Relaxed structures from a DFT study of the 180° domain wall on (11-20) in wurtzite Al0.083In0.917N

They can include metastable forms and reference structures, such as a clean host or a free molecule. Learned potentials proposed many of the starting structures, and made any amorphous part.

The alloy with the wall at one place (Al10In110N120), relaxed in r2SCAN+rVV10:
240
Lattice="11.2946 0 0 0 12.1176 0 -0.0162 3.0319 26.3738" pbc="T T T"
N 3.164 3.214 0.741
In 5.377 3.254 0.903
N 8.822 3.277 0.935
In 11.035 3.324 0.947
N 0.4 5.325 0.927
In 2.597 5.255 0.891
N 6.037 5.274 0.901
In 8.24 5.314 0.921
N 3.289 9.443 0.92
Al 11 9.442 0.945
N 0.399 11.209 0.906
In 2.62 11.436 0.913
In 8.259 11.418 0.939
In 5.45 9.494 0.96
N 9.07 9.461 1.037
N 6.053 11.543 1.073
N 0.333 8.498 2.482
N 5.973 2.116 2.64
In 2.612 2.272 2.586
N 3.217 6.365 2.613
In 5.376 6.362 2.618
In 11.038 6.417 2.618
In 2.505 8.399 2.587
N 6.116 8.368 2.63
N 3.464 12.409 2.637
Al 5.384 12.415 2.635
In 11.053 12.363 2.613
N 0.458 2.268 2.654
In 8.139 2.288 2.693
N 8.893 6.353 2.667
In 8.255 8.39 2.706
N 8.921 12.412 2.713
N 6.005 11.504 4.206
N 3.222 3.331 4.356
In 5.378 3.298 4.37
N 8.866 3.345 4.433
In 11.03 3.329 4.385
N 6.061 5.334 4.376
N 0.384 5.388 4.403
In 2.549 5.366 4.396
N 3.266 9.364 4.36
In 5.424 9.415 4.37
In 10.994 9.397 4.364
N 0.451 11.407 4.4
In 2.619 11.411 4.362
In 8.165 11.374 4.444
In 8.212 5.407 4.468
N 8.825 9.313 4.586
In 2.554 2.308 6.128
N 6.063 2.327 6.145
N 3.274 6.38 6.14
In 5.433 6.415 6.127
N 0.424 8.411 6.12
In 2.564 8.4 6.133
N 6.269 8.42 6.102
N 3.28 12.409 6.138
In 5.432 12.404 6.099
In 10.982 12.398 6.146
N 0.395 2.309 6.156
In 8.212 2.282 6.189
In 10.969 6.412 6.157
N 8.797 6.622 6.212
Al 8.184 8.454 6.167
N 8.806 12.31 6.296
N 8.724 9.492 7.736
In 10.921 9.41 7.846
N 6.269 11.42 7.843
Al 8.18 11.38 7.848
N 3.204 3.333 7.9
In 5.364 3.347 7.892
In 11.045 3.344 7.923
N 8.896 3.381 7.889
N 0.389 5.39 7.906
In 2.556 5.378 7.896
N 6.058 5.37 7.886
In 8.204 5.411 7.933
N 3.316 9.393 7.877
In 5.478 9.409 7.855
N 0.418 11.397 7.89
In 2.558 11.398 7.879
N 8.79 12.325 9.43
In 8.209 2.332 9.629
N 0.371 8.397 9.603
In 2.548 8.386 9.614
N 6.068 8.396 9.642
In 8.214 8.394 9.596
N 3.269 12.412 9.623
In 5.428 12.408 9.582
In 10.963 12.401 9.619
N 0.375 2.316 9.717
In 2.549 2.315 9.677
N 6.059 2.334 9.653
N 3.271 6.364 9.662
In 5.43 6.356 9.678
In 10.97 6.36 9.69
N 8.8 6.302 9.817
In 8.194 11.416 11.319
N 3.255 3.316 11.442
In 5.421 3.354 11.428
N 8.803 3.526 11.361
In 2.565 5.344 11.402
N 0.438 5.353 11.404
N 6.266 5.35 11.401
Al 8.185 5.356 11.376
N 3.2 9.379 11.401
In 5.359 9.395 11.395
N 8.893 9.397 11.366
In 11.042 9.394 11.407
N 0.39 11.449 11.408
In 2.55 11.423 11.385
N 6.044 11.424 11.386
In 10.973 3.363 11.47
N 8.823 6.257 12.95
In 8.231 2.392 13.13
In 5.42 6.334 13.14
In 8.209 8.331 13.102
N 6.06 8.377 13.149
N 3.21 12.446 13.149
In 5.367 12.442 13.149
N 8.875 12.462 13.075
In 2.494 2.348 13.219
N 6.094 2.331 13.197
N 3.261 6.324 13.179
In 10.987 6.284 13.174
N 0.394 8.316 13.162
In 2.554 8.345 13.17
In 11.025 12.487 13.178
N 0.315 2.449 13.354
In 8.273 5.338 14.823
In 8.234 11.412 14.841
N 3.292 3.299 14.936
N 9.031 3.358 14.857
Al 10.949 3.354 14.911
N 0.311 5.136 14.902
In 2.544 5.265 14.897
N 6.094 5.334 14.881
N 3.235 9.378 14.9
In 5.436 9.399 14.914
N 8.836 9.37 14.881
In 11.042 9.403 14.883
N 0.391 11.411 14.887
In 2.592 11.389 14.894
N 6.036 11.438 14.911
In 5.459 3.335 14.965
N 11.07 2.437 16.594
In 0.331 6.308 16.733
N 8.245 6.347 16.724
N 11.042 8.344 16.741
N 8.27 12.432 16.748
In 0.368 12.509 16.73
In 3.27 2.309 16.823
In 8.852 2.368 16.773
N 2.541 6.316 16.768
In 6.05 6.312 16.774
In 3.189 8.33 16.767
N 5.401 8.331 16.785
In 8.85 8.364 16.8
N 2.575 12.436 16.762
In 6.067 12.494 16.787
N 5.494 2.431 16.948
In 0.411 3.34 18.437
N 2.538 3.337 18.52
Al 6.097 3.344 18.503
N 8.018 3.366 18.522
N 5.469 5.155 18.504
In 3.289 5.328 18.514
N 10.979 5.339 18.513
In 8.838 5.375 18.524
In 0.36 9.38 18.498
N 2.51 9.372 18.502
In 6.121 9.368 18.503
In 3.237 11.382 18.483
N 5.395 11.381 18.478
In 8.896 11.376 18.509
N 11.043 11.438 18.478
N 8.289 9.293 18.672
N 5.479 2.442 20.085
N 10.991 2.337 20.197
In 6.11 6.343 20.218
In 0.369 6.394 20.244
N 5.369 8.348 20.222
N 10.82 8.392 20.24
N 2.599 12.431 20.249
N 8.195 12.428 20.238
In 6.049 12.469 20.205
In 3.298 2.347 20.25
In 8.841 2.346 20.265
N 2.535 6.353 20.263
N 8.281 6.555 20.271
In 3.238 8.374 20.25
Al 8.905 8.384 20.255
In 0.436 12.442 20.253
N 8.297 9.322 21.824
In 6.122 9.383 21.934
In 0.353 3.331 21.988
N 2.515 3.325 21.988
In 6.115 3.333 21.968
In 3.223 5.346 22.037
N 5.386 5.344 21.961
In 8.892 5.377 22.01
N 11.046 5.388 22.029
In 0.369 9.38 21.97
N 2.528 9.374 22.003
In 3.24 11.411 22.023
N 5.413 11.422 21.975
In 8.892 11.42 21.987
N 11.042 11.428 22.023
N 8.287 3.275 22.157
In 6.011 6.359 23.74
N 5.387 8.404 23.699
In 8.89 8.386 23.703
N 2.512 12.481 23.745
In 6.141 12.461 23.715
N 8.31 12.618 23.728
N 5.348 14.436 23.698
Al 8.896 14.452 23.733
N 10.811 14.46 23.729
In 0.475 6.356 23.814
N 8.153 6.381 23.756
In 3.234 8.34 23.757
N 11.043 8.384 23.769
In 0.359 12.475 23.799
In 3.216 14.501 23.776
N 2.641 6.263 23.924
N 8.227 3.197 25.307
N 5.196 5.276 25.385
In 8.822 5.253 25.428
In 6.033 9.438 25.444
N 8.239 9.472 25.437
In 3.231 11.423 25.448
In 0.351 3.312 25.461
In 6.018 3.328 25.453
N 2.569 3.543 25.475
Al 3.268 5.308 25.453
N 10.981 5.306 25.474
N 2.57 9.425 25.453
In 0.371 9.494 25.485
N 5.444 11.467 25.459
In 8.894 11.497 25.496
N 11.102 11.539 25.653
